Calculated properties

Cd3Se2Te [P3m1], +3% biaxial strain in the (0001) plane, other dimensions held; bond-order (force field) (remark: without LO-TO splitting); maximum zone-center phonon frequency (no LO-TO splitting) 203 1/cm
YCuOS [P-6m2]; PBEsol (remark: without LO-TO splitting); maximum zone-center phonon frequency (no LO-TO splitting) 478 1/cm
ordered CdTe0.75Se0.25 [P-43m]; PBE (remark: without LO-TO splitting); maximum zone-center phonon frequency (no LO-TO splitting) 153 1/cm
spinel Hf3N4; PBEsol (remark: without LO-TO splitting); maximum zone-center phonon frequency (no LO-TO splitting) 813 1/cm
CoAg2 [P-3m1]; EAM (force field) (remark: not the ground state; without LO-TO splitting); maximum zone-center phonon frequency (no LO-TO splitting) 221 1/cm
WO3 [P4/nmm], -4.5% biaxial strain in the (110) plane, other dimensions held; MACE-MPA-0 (machine-learned potential) (remark: doubtful; without LO-TO splitting); maximum zone-center phonon frequency (no LO-TO splitting) 1151 1/cm
alpha-LiAlO2 [R-3m]; PBEsol+D3(BJ) (remark: without LO-TO splitting); maximum zone-center phonon frequency (no LO-TO splitting) 730 1/cm
Ru2CoNi [P4/mmm]; PBE (remark: without LO-TO splitting); maximum zone-center phonon frequency (no LO-TO splitting) 233 1/cm
HfTeF2 [P4/mmm]; WC (remark: without LO-TO splitting); maximum zone-center phonon frequency (no LO-TO splitting) 442 1/cm
Cu2HOI [Pnma]; SevenNet-l3i5 (machine-learned potential) (remark: doubtful: it relaxed to a cell whose proportions differ from the given one's by over 8%; without LO-TO splitting); maximum zone-center phonon frequency (no LO-TO splitting) 3631 1/cm
TiCoAl2 [I4/mmm]; SevenNet-0 (machine-learned potential) (remark: without LO-TO splitting); maximum zone-center phonon frequency (no LO-TO splitting) 314 1/cm
Ga3AlIn2N6 [P31m]; PBEsol (remark: without LO-TO splitting); maximum zone-center phonon frequency (no LO-TO splitting) 722 1/cm